When monoclinic Y2TaNbO8 [C2, No. 5] is calculated with HSE06@PBE, the calculated max. energy gap near EF is 5.645 eV and the calculated electronic gap between occupied and empty levels is 5.645 eV. We ran RPBE on the P_Si defect (site 2 of 2) in 4H-silicon carbide (+1.2% (0001) epitaxial strain, dopant fraction 1/16) and found that its calculated max. energy gap near EF is 1.814 eV and its calculated electronic gap between occupied and empty levels is 0.000 eV. Measurements on undoped SiC (4H, P63mc) find a band gap of 3.23 eV (300 K). We ran DFT-HSE06 on P substituting for C in C [Fd-3m] (1 in 54) and found that its calculated max. energy gap near EF is 4.723 eV and its calculated electronic gap between occupied and empty levels is 0.000 eV. When undoped C (diamond II, Fd-3m) is measured, the band gap is 5.47 eV. We ran DFT-PBEsol on a neutral Si vacancy (next to 3 N and 1 O) in BaSi6N8O [Imm2] (32-atom cell) and found that its calculated max. energy gap near EF is 3.705 eV and its calculated electronic gap between occupied and empty levels is 0.000 eV. We ran BLYP on orthorhombic Ta2O5 (tantalum pentoxide) [Cmmm, No. 65] and found that its calculated max. energy gap near EF is 2.213 eV and its calculated electronic gap between occupied and empty levels is 2.213 eV. When Ta2O5 (phase not stated) is measured, the band gap is 4.1 eV (approximate value). We ran DFT (LDA) on a neutral O vacancy (next to 1 Sc and 2 Sn) in Sc4SnO8 [C2/m] (26-atom cell) and found that its calculated max. energy gap near EF is 1.626 eV and its calculated electronic gap between occupied and empty levels is 1.626 eV. We ran DFT-PBEsol on a neutral Ba vacancy in Ba2TiSnO6 [Fm-3m] (30-atom cell) (remark: doubtful: the moment doesn't fit the electron count, so bands are partly filled on this k-mesh) and found that its calculated max. energy gap near EF is 2.899 eV and its calculated electronic gap between occupied and empty levels is 0.000 eV. We ran DFT (LDA) on the V_Al^× defect (site 1 of 2) in trigonal GaAl2Sb3 [P3m1, No. 156] (cell size N_atoms = 24) and found that its calculated max. energy gap near EF is 0.217 eV and its calculated electronic gap between occupied and empty levels is 0.000 eV. We ran HSE06@PBE on the Ga_In^× defect in tetragonal InGaAl2N4 [P-42m, No. 111] (cell size N_atoms = 32) and found that its calculated max. energy gap near EF is 3.373 eV and its calculated electronic gap between occupied and empty levels is 3.373 eV. We ran GFN1-xTB (tight binding) on a neutral Cu interstitial in 2H-WS2 [P63/mmc] (24-atom cell) (remark: doubtful: it relaxed to a cell whose proportions differ from the given one's by over 8%) and found that its calculated max. energy gap near EF is 0.454 eV and its calculated electronic gap between occupied and empty levels is 0.000 eV. When undoped WS2 (2H, P63/mmc) is measured, the band gap is 1.35 eV (bulk). We ran DFT-PBE on monoclinic SnGeSi4N8 [Pm, No. 6] and found that its calculated max. energy gap near EF is 2.811 eV and its calculated electronic gap between occupied and empty levels is 2.811 eV. When the Si_Ga defect (site 3 of 4) in trigonal Ga4Se3S [P3m1, No. 156] (dopant: Si, 25%) is calculated with r²SCAN+D3(BJ) (remark: doubtful), the calculated max. energy gap near EF is 0.492 eV.